Simulation summary

| Crystal | Space group | System | Functional | Remark | Result | experiment |
|---|---|---|---|---|---|---|
| CsKNbVN4 | F-43m | 1 + 1 superlattice | SevenNet-0 (machine-learned potential) | - | ν (Hill average) 0.400; polycrystalline longitudinal sound velocity 6.046 km s⁻¹; transverse acoustic velocity vT in polycrystalline form 2.465 km s⁻¹; Debye temperature (elastic) 304.9 K | - |
| AgCdCuS₂Se₂Sn | C2 | 1 + 1 superlattice | revPBE0 | - | theoretical bandgap energy 1.52 eV | - |
| MoRuSi | P6̄m2 | - | PET-OMat-S (machine-learned potential) | - | ΔHf -0.33 eV/atom | - |
| Hf2NiCu3AlGa | P3m1 | 1 + 1 superlattice | PET-OMat-S (machine-learned potential) | - | V/N 15.0 Å³/atom | - |
| Cu₃Sn | P6₃/mmc | - | r²SCAN | - | ΔHf 0.03 eV/atom | Cu3Sn (ε): formation enthalpy = -33 kJ/mol, or -0.085 eV/atom (298 K) |
| Zr4Co3Ga | P4/mmm | - | PBEsol | - | magnetization M 0.18 μB/atom | - |
| KRbInCuCl6 | F-43m | 1 + 1 superlattice | r²SCAN | doubtful: the gap is so narrow that the bands may be crossed or inverted | theoretical bandgap energy 0.11 eV | - |
| AgCoCu₄ | C2/m | 2 + 2 superlattice | PBEsol | - | Ag–neighbour distance averaged over the 12 closest atoms 2.617 Å; Co–neighbour distance averaged over the 12 closest atoms 2.558 Å | - |
| As₂CuZr₂ | P6₃/mmc | - | SCAN+rVV10 | - | mean density of states in a window of roughly ±0.4 eV centred on EF 0.506 states/eV per atom | - |
| AsNi₂Se₂ | - | freestanding sheet, two layers, parallel, Se over Se | LDA | - | workfunction 5.39 eV | - |
| ordered Zr₂Se₀.₅S₀.₅ | C2/m | - | r²SCAN | - | S–neighbour distance averaged over the 6 closest atoms 2.690 Å | - |
| Fe2CuCo2NiCdGa | Pmm2 | 1 + 1 superlattice | PBEsol | - | ΔHf 0.03 eV/atom | - |
| Ga₂K₂O₂STe | Pmm2 | 1 + 1 superlattice | PBEsol+D3(BJ) | - | ΔHf -1.15 eV/atom | - |
| ordered Ta₀.₅Nb₀.₅B₂ | P6/mmm | 2 + 2 superlattice | PBEsol | - | elastic stiffness c33 465.2 GPa; elastic stiffness c44 231.1 GPa; ν (Hill average) 0.221; polycrystalline longitudinal sound velocity 7.836 km s⁻¹; transverse acoustic velocity vT in polycrystalline form 4.692 km s⁻¹; Debye temperature (elastic) 741.4 K | - |
| Ag₂CuNi | Cmmm | 1 + 1 superlattice | PBEsol | - | V/N 13.7 Å³/atom | - |
| AgAuGa₂S₄ | I4̄ | 1 + 1 superlattice | PET-MAD-S 1.6 (machine-learned potential) | - | V/N 21.3 Å³/atom | - |
| RhTa | P4/mmm | - | r²SCAN | - | V/N 15.7 Å³/atom | - |
| BCCoSc | Pmm2 | 1 + 1 superlattice | PBEsol | - | V/N 10.7 Å³/atom | - |
| Ce₂IrPtSi₂ | Imm2 | 1 + 1 superlattice | r²SCAN | - | Ir–neighbour distance averaged over the 3 closest atoms 2.397 Å | - |
| Co₂MoNbRu₂ | P6̄m2 | 1 + 1 superlattice | r²SCAN | - | reflectance R at λ = 589 nm 67.34 %; index of refraction at 193 nm 0.985 | - |
| NbSeSH | R3m | 1 + 1 superlattice | SCAN+rVV10 | - | ΔHf -0.94 eV/atom | - |
| Ni₃Sn | P6₃/mmc | - | SCAN+rVV10 | doubtful: the average over energy may be far from the value at the Fermi level itself, and can even change the other way | mean density of states in a window of roughly ±0.4 eV centred on EF 0.790 states/eV per atom | - |
| Ti4Cu3Ni3 | Cmme | 2 + 2 superlattice | HSEsol | - | mean density of states in a window of roughly ±0.4 eV centred on EF 0.481 states/eV per atom | - |
| FeMnZn₂Zr₄ | P4/mmm | 1 + 1 superlattice | LDA | - | mean density of states in a window of roughly ±0.4 eV centred on EF 0.813 states/eV per atom | - |
| Au₂Ba₂CdMg₄Zn | P4mm | 1 + 1 superlattice | r²SCAN | - | mean density of states in a window of roughly ±0.4 eV centred on EF 0.616 states/eV per atom | - |
| BaNiS3 | P63/mmc | - | PET-OMat-S (machine-learned potential) | - | ΔHf -0.91 eV/atom | - |
| AgCo₂Rh₂Ru | Pmm2 | 1 + 1 superlattice | PET-OMat-S (machine-learned potential) | - | V/N 13.8 Å³/atom | - |
| Ir₄LiMgSn₄ | Pmm2 | 1 + 1 superlattice | PBEsol | - | ΔHf -0.30 eV/atom | - |
| As₂Mg₂PSbSn₂ | P1 | 1 + 1 superlattice | PBEsol | - | ΔHf -0.22 eV/atom | - |
| BCVW | Pmn2₁ | 1 + 1 superlattice | LDA | - | theoretical bandgap energy 0.00 eV | - |
| AgCu2I4 | P-42m | - | PET-MAD-S 1.6 (machine-learned potential) | - | ΔHf -0.38 eV/atom | - |
| MgSnPAs | Cc | - | MS-B86bl | - | reciprocal of the direction-averaged inverse hole effective mass 0.252 mₑ | - |